CuNi in C2/m, (001) surface plane, t_film = 12.6 Å / MACE-MPA-0 (machine-learned potential) / specific surface energy: 1.79 J m⁻²
wurtzite HgS in P63mc, (10-10) surface, 14.4 Å film / PET-OMat-S (machine-learned potential) / specific surface energy: 0.14 J m⁻²
AuPdSn2 in P-3m1, (11-20) surface plane, t_film = 4.2 Å / PET-MAD-S 1.6 (machine-learned potential) / specific surface energy: 0.70 J m⁻²
MnP-type NiSi, (110) surface plane, t_film = 8.4 Å / PBEsol (remark: doubtful: it includes the strain energy of another functional's geometry) / specific surface energy: 2.08 J m⁻²